First-principles data

Ni2Ag3 (space group Immm), in the Ni2Cu3 lattice; MVS; electronic density of states near the Fermi level (within about 0.2 eV): 0.698 states/eV per atom
HfWAg (space group P4/nmm), in the HfTaAg lattice; LDA; electronic density of states near the Fermi level (within about 0.2 eV): 0.482 states/eV per atom
ThCr2Si2-type NpCo2Si2; r²SCAN (remark: not the ground state); electronic density of states near the Fermi level (within about 0.2 eV): 0.755 states/eV per atom; spin polarization ratio near the Fermi energy: 40.66 %; largest local magnetic moment (spin contribution): 3.334 μ_B
BaSrLiRuO6 (space group F-43m); OFR2; electronic density of states near the Fermi level (within about 0.2 eV): 0.554 states/eV per atom
WPd2Au (space group R-3m); PBEsol; electronic density of states near the Fermi level (within about 0.2 eV): 0.807 states/eV per atom; average Fermi velocity: 4.737 10⁵ m/s
Fe3Si2 (space group R-3m); r²SCAN; electronic density of states near the Fermi level (within about 0.2 eV): 0.555 states/eV per atom; spin polarization ratio near the Fermi energy: -12.65 %; largest local magnetic moment (spin contribution): 2.050 μ_B
MoSTe (space group Imma); r²SCAN; electronic density of states near the Fermi level (within about 0.2 eV): 0.793 states/eV per atom
MoCo3Si4 (space group R3), ε_biax = +3% in the (10-10) plane; r²SCAN (remark: doubtful: the average over energy may be far from the value at the Fermi level itself, and can even change the other way); electronic density of states near the Fermi level (within about 0.2 eV): 0.698 states/eV per atom
Ca3PdGa3Ge2 (space group P-62m), (0001) in-plane biaxial strain of +3%, no out-of-plane cell relaxation; vdW-DF-cx; electronic density of states near the Fermi level (within about 0.2 eV): 0.334 states/eV per atom
Zr6FeBi2 (space group P-62m); rev-vdW-DF2; electronic density of states near the Fermi level (within about 0.2 eV): 1.031 states/eV per atom
Sc2FeAl4Ge2 (space group I4/mmm); PBEsol+SOC; electronic density of states near the Fermi level (within about 0.2 eV): 0.431 states/eV per atom
CuAuNiSn2 (space group P3m1); PBEsol; electronic density of states near the Fermi level (within about 0.2 eV): 0.314 states/eV per atom; modulus of rigidity (Hill average): 37.16 GPa; modulus of elasticity (Hill average): 100.8 GPa; second-order elastic constant C11: 166.1 GPa; second-order elastic constant C12: 102.0 GPa; second-order elastic constant C13: 74.34 GPa
Au4CuZnGa2 (space group P4/mmm), in the Rh4CuZnGa2 lattice; rMS-RPBEl; electronic density of states near the Fermi level (within about 0.2 eV): 0.216 states/eV per atom
PtSi (space group P63/mmc); LDA; electronic density of states near the Fermi level (within about 0.2 eV): 0.344 states/eV per atom; average Fermi velocity: 8.935 10⁵ m/s
B5PBi2Sb2 (space group I-4m2); r²SCAN; electronic density of states near the Fermi level (within about 0.2 eV): 0.030 states/eV per atom
CsTlCd2Sb2 (space group P-3m1), in the CsTlZn2Sb2 lattice; PBEsol; electronic density of states near the Fermi level (within about 0.2 eV): 0.096 states/eV per atom
PtLi7 (space group Fm-3m); optB88-vdW; electronic density of states near the Fermi level (within about 0.2 eV): 0.355 states/eV per atom
IrNi3Si2 (space group P-6m2); r²SCAN; electronic density of states near the Fermi level (within about 0.2 eV): 0.547 states/eV per atom
YTi2S4I (space group P4/mmm); r²SCAN; electronic density of states near the Fermi level (within about 0.2 eV): 0.584 states/eV per atom
Ti2ZnGa3 (space group Cmmm); HISS; electronic density of states near the Fermi level (within about 0.2 eV): 0.270 states/eV per atom
V6AgAu (space group Pm-3); MS2; electronic density of states near the Fermi level (within about 0.2 eV): 1.525 states/eV per atom
Co5Al2In (space group Cmmm); PBEsol; electronic density of states near the Fermi level (within about 0.2 eV): 1.073 states/eV per atom; spin polarization ratio near the Fermi energy: -45.68 %; largest local magnetic moment (spin contribution): 1.699 μ_B
NiCuAl2 (space group Imm2), ε_biax = +2% in the (001) plane; r²SCAN; electronic density of states near the Fermi level (within about 0.2 eV): 0.384 states/eV per atom; average Fermi velocity: 6.641 10⁵ m/s; energy relative to the unstrained structure: 7.994 meV atom⁻¹; average in-plane normal stress (+ tensile, − compressive): 4.987 GPa
Ti3Ag3Ir2 (space group R-3m); HSE12s; electronic density of states near the Fermi level (within about 0.2 eV): 0.602 states/eV per atom